| Crystal | Symmetry | Functional | Result |
|---|---|---|---|
| Cs$_{2}$RbIrH$_{6}$ | Fm$\bar{3}$m, no. 225 | DFT-r2SCAN | average volume per atom 17.9 A^3/atom |
| Mg$_{2}$SnS$_{3}$ | P$\bar{3}$m1, no. 164 | DFT (LDA) | B$_{0}$ 77 GPa |